Calculated properties

## free-standing wurtzite (P6_3mc) ZnO(11$\bar{2}$0) slab with 10 cation layers, H$_{2}$O adsorbed on both faces, 1 per 29 Å² on each
r2SCAN+rVV10 results
remark: not checked against measurements
energy above the bulk hexagonal wurtzite phase (P63mc) plus free H$_{2}$O at 0 K: 102.7 meV per cation

## free-standing wurtzite (P6_3mc) AlN(11$\bar{2}$0) slab with 10 cation layers, H$_{2}$O adsorbed on both faces, 1 per 27 Å² on each
r2SCAN on r2SCAN+rVV10 geometries results
remark: not checked against measurements
energy above the bulk hexagonal wurtzite phase (P63mc) plus free H$_{2}$O at 0 K: 128.2 meV per cation

## a free-standing (11-20) film of 10 cation layers cut from wurtzite (P63mc) GaN, with 3 H2O taken up on each face per 29 Å² cell
r2SCAN+rVV10 results
remark: not checked against measurements
energy above the bulk hexagonal wurtzite phase (P63mc) plus free H$_{2}$O at 0 K: -203.1 meV per cation